Calculated properties

BaGe₀.₇₅Si₀.₂₅O₃ in #19, random substitutional alloy / HSE06 / calculated band gap with spin-orbit coupling: 5.57 eV / calculated least direct gap: 5.80 eV / calculated gap bowing: 0.81 eV
YMn₇O₁₂ (yttrium manganese oxide) in #204 / r2SCAN / volume: 10.1 Å³/atom
Ba₅SrO₆ (barium strontium oxide) in #12, La replacing Sr (La_Sr), in the growth limit that most favours this defect / r2SCAN with HSE06 band edges (remark: Its formation energy is below zero at every Fermi level, so either the crystal takes up this defect in bulk, or a competing phase that would limit it isn't listed) / formation energy with Fermi level at valence band top (charge +1): -3.61 eV / formation energy with Fermi level at valence band top (charge 0): -0.13 eV
Ca₅Al₂P₆ (calcium aluminum phosphide) in #55, Si replacing P (Si_P), site multiplicity 4, Wyckoff letter h, frac. coords 0.01 0.41 0.5 / r2SCAN with HSE06 band edges / zero phonon line (hole capture at charge -1): 0.69 eV / relaxation energy (hole capture at charge -1): 0.22 eV / mean phonon energy (hole capture at charge -1): 37 meV / lower bound on the Huang Rhys factor (hole capture at charge -1): 6.0 / classical barrier to nonradiative capture (hole capture at charge -1): 0.24 eV / emission peak if radiative (hole capture at charge -1): 0.46 eV